Computed values

one K atom on a free-standing pristine PtSe2 monolayer with the octahedral 1T structure | rev-vdW-DF2 on r²SCAN+rVV10 geometries (remark: not checked against measurements; may not be converged) | out-of-plane migration barrier through the layer from the landing site 4.42 eV
one Fe atom on free-standing monolayer 1H-TaS2 with two S vacancies, one in each face and as close as they can be | RPBE on rev-vdW-DF2 geometries (remark: not checked against measurements; assumes that the spin changes freely) | out-of-plane migration barrier through the layer from the landing site 1.84 eV
one Fe atom on suspended single-layer 1H-WS2 with one O substituting for S on the upper side | HSE06+rVV10 on r²SCAN+rVV10 geometries (remark: not checked against measurements; assumes that the spin changes freely) | ΔE‡ for downward passage through the sheet, relative to the landing site on the upper face 3.62 eV | activation energy for passing through the sheet from below, starting from the landing site 3.33 eV
one K atom on free-standing monolayer h-BN with a 21.8° tilt boundary of pentagons and heptagons, with N-N bonds | rev-vdW-DF2 on r²SCAN+rVV10 geometries (remark: not checked against measurements) | ΔE‡ for downward passage through the sheet, relative to the landing site on the upper face 7.15 eV | activation energy for passing through the sheet from below, starting from the landing site 7.14 eV | through-sheet diffusion barrier from the deepest site 7.12 eV
one Na atom on free-standing graphene with a single C vacancy | rev-vdW-DF2 on r²SCAN+rVV10 geometries (remark: not checked against measurements) | out-of-plane migration barrier through the layer from the landing site 5.75 eV
Li adatom on free-standing 1L 1H-MoS2 with one V_Mo point defect | RPBE on r²SCAN+rVV10 geometries (remark: not checked against measurements; a trap on the path costs more to leave; leaving the opening costs more) | out-of-plane migration barrier through the layer from the landing site 0.00 eV
one Bi atom on a substrate-free 1H-MoS2 single layer with an isolated S vacancy in the upper atomic plane of S | HSE06+rVV10 on r²SCAN+rVV10 geometries (remark: not checked against measurements) | ΔE‡ for downward passage through the sheet, relative to the landing site on the upper face 8.17 eV | activation energy for passing through the sheet from below, starting from the landing site 5.43 eV
one Ag atom on free-standing single-layer h-BN with one missing B atom, under 4% biaxial tensile strain | RPBE on r²SCAN+rVV10 geometries (remark: not checked against measurements; leaving the opening costs more) | out-of-plane migration barrier through the layer from the landing site 1.49 eV
lone aluminum (Al) atom on free-standing pristine monolayer 1H-WSe2, lattice stretched 6% in both in-plane directions | HSE06+rVV10 on r²SCAN+rVV10 geometries (remark: not checked against measurements; a trap on the path costs more to leave) | out-of-plane migration barrier through the layer from the landing site 1.35 eV
individual Cu atom on a free-standing graphene membrane with one C vacancy, its 3 undercoordinated neighbours replaced by N | RPBE on r²SCAN+rVV10 geometries (remark: not checked against measurements; leaving the opening costs more) | out-of-plane migration barrier through the layer from the landing site 1.44 eV
one Hf atom on a substrate-free 1H-WS2 single layer with an isolated S vacancy in the upper atomic plane of S | rev-vdW-DF2 on r²SCAN+rVV10 geometries (remark: not checked against measurements) | ΔE‡ for downward passage through the sheet, relative to the landing site on the upper face 6.41 eV | activation energy for passing through the sheet from below, starting from the landing site 2.92 eV
single Cs atom on free-standing monolayer 1H-MoS2 with a V_MoS6 vacancy complex (one Mo and its six S neighbours missing) | RPBE on r²SCAN+rVV10 geometries (remark: not checked against measurements; the empty opening is metastable; assumes that the spin changes freely) | out-of-plane migration barrier through the layer from the landing site 1.94 eV
one niobium atom on a suspended hexagonal BN single layer containing a double vacancy | HSE06+rVV10 on r²SCAN+rVV10 geometries (remark: not checked against measurements; leaving the opening costs more) | out-of-plane migration barrier through the layer from the landing site 1.12 eV
one H atom on free-standing monolayer 1H-WS2 with one S vacancy in the upper face | rev-vdW-DF2 on r²SCAN+rVV10 geometries (remark: r2SCAN+rVV10 missed the one such barrier measured; partly strain, at r2SCAN+rVV10's lattice constant) | barrier to pass through the sheet from where it lands (from above) 2.23 eV | barrier to pass through the sheet from where it lands (from below) 0.68 eV | E(TS) − E(sheet) − E(free atom) for passage through the sheet -0.26 eV | energy relative to ½ H2 (at the transition state for passing through) 2.17 eV
one Li atom on free-standing graphene with a trivacancy | rev-vdW-DF2 on r²SCAN+rVV10 geometries (remark: not checked against measurements; leaving the opening costs more) | out-of-plane migration barrier through the layer from the landing site 0.38 eV
single Pb atom on free-standing graphene with a six-atom vacancy (one ring removed) whose 6 edge atoms are each terminated by one H | HSE06+rVV10 on r²SCAN+rVV10 geometries (remark: not checked against measurements) | out-of-plane migration barrier through the layer from the landing site 2.09 eV
isolated Bi atom on substrate-free 1H-WSe2 single layer with two side-by-side through-thickness Se divacancies | rev-vdW-DF2 on r²SCAN+rVV10 geometries (remark: not checked against measurements; leaving the opening costs more) | out-of-plane migration barrier through the layer from the landing site 2.43 eV
one Pd atom on free-standing graphene with a divacancy | rev-vdW-DF2 on r²SCAN+rVV10 geometries (remark: not checked against measurements; leaving the opening costs more) | out-of-plane migration barrier through the layer from the landing site 0.14 eV
one iridium atom on an unsupported 1H-NbS2 monolayer with a pair of sulfur vacancies stacked directly above one another in the two faces | r²SCAN+rVV10 on rev-vdW-DF2 geometries (remark: not checked against measurements; leaving the opening costs more; noisy, as this method makes the sheet falsely magnetic) | out-of-plane migration barrier through the layer from the landing site 1.60 eV
one Mn atom on free-standing graphene with a divacancy rebuilt as three pentagons and three heptagons | rev-vdW-DF2 on r²SCAN+rVV10 geometries (remark: not checked against measurements; a lower path may be missing; assumes that the spin changes freely) | out-of-plane migration barrier through the layer from the landing site 2.38 eV
one iron atom on an unsupported 1H-MoS2 monolayer with a pair of sulfur vacancies stacked directly above one another in the two faces | r²SCAN+rVV10 (remark: not checked against measurements) | out-of-plane migration barrier through the layer from the landing site 2.67 eV
Pt adatom on a free-standing 1T-PtSe2 monolayer with a nearest-neighbour Se divacancy across the layer, one vacancy in the top and one in the bottom face | rev-vdW-DF2 on r²SCAN+rVV10 geometries (remark: not checked against measurements; leaving the opening costs more) | out-of-plane migration barrier through the layer from the landing site 1.76 eV
single Cd atom on unsupported graphene with one V_C point defect | HSE06+rVV10 on r²SCAN+rVV10 geometries (remark: not checked against measurements) | out-of-plane migration barrier through the layer from the landing site 4.10 eV
one copper atom on an unsupported 1T-phase PtSe2 monolayer with one selenium vacancy on the upper side | r²SCAN+rVV10 (remark: not checked against measurements; the highest hop lies on one face, not in the crossing) | ΔE‡ for downward passage through the sheet, relative to the landing site on the upper face 1.71 eV | activation energy for passing through the sheet from below, starting from the landing site 0.93 eV
one In adatom on free-standing 1L 1H-MoS2 with one substitutional Nb (Nb_Mo) | HSE06+rVV10 on r²SCAN+rVV10 geometries (remark: not checked against measurements) | out-of-plane migration barrier through the layer from the landing site 7.70 eV
single Ta atom on S-deficient freestanding monolayer 1H-MoS2, two neighbouring S atoms removed from the top surface | rev-vdW-DF2 on r²SCAN+rVV10 geometries (remark: not checked against measurements; from below, a trap on the path costs more to leave; leaving the opening costs more) | ΔE‡ for downward passage through the sheet, relative to the landing site on the upper face 3.05 eV | activation energy for passing through the sheet from below, starting from the landing site 0.24 eV
Bi adatom on free-standing 1L 1H-WS2 with one V_W point defect | HSE06+rVV10 on r²SCAN+rVV10 geometries (remark: not checked against measurements; a trap on the path costs more to leave; leaving the opening costs more) | out-of-plane migration barrier through the layer from the landing site 1.42 eV
single Ag atom on freestanding GaSe monolayer with one Se vacancy in the top Se layer | RPBE on r²SCAN+rVV10 geometries (remark: not checked against measurements; from below, a trap on the path costs more to leave) | ΔE‡ for downward passage through the sheet, relative to the landing site on the upper face 1.63 eV | activation energy for passing through the sheet from below, starting from the landing site 0.80 eV
one Na atom on a substrate-free 1H-MoSe2 single layer with an isolated Se vacancy in the upper atomic plane of Se | HSE06+rVV10 on r²SCAN+rVV10 geometries (remark: not checked against measurements) | ΔE‡ for downward passage through the sheet, relative to the landing site on the upper face 5.55 eV | activation energy for passing through the sheet from below, starting from the landing site 5.06 eV
one W atom on free-standing monolayer 1H-WSe2 with two neighbouring Se vacancies in the upper face | HSE06+rVV10 on r²SCAN+rVV10 geometries (remark: not checked against measurements; from below, a trap on the path costs more to leave; leaving the opening costs more; this method shows no barrier at that structure) | activation energy for passing through the sheet from below, starting from the landing site -0.27 eV
lone Al adatom on a suspended 1T-PtSe2 sheet, one layer thick, with a single Pt vacancy | RPBE on r²SCAN+rVV10 geometries (remark: not checked against measurements; a trap on the path costs more to leave; from below, a trap on the path costs more to leave; leaving the opening costs more) | ΔE‡ for downward passage through the sheet, relative to the landing site on the upper face 0.23 eV | activation energy for passing through the sheet from below, starting from the landing site 2.12 eV
one iridium atom on a suspended hexagonal BN single layer containing a double vacancy | HSE06+rVV10 on r²SCAN+rVV10 geometries (remark: not checked against measurements; leaving the opening costs more) | out-of-plane migration barrier through the layer from the landing site 0.58 eV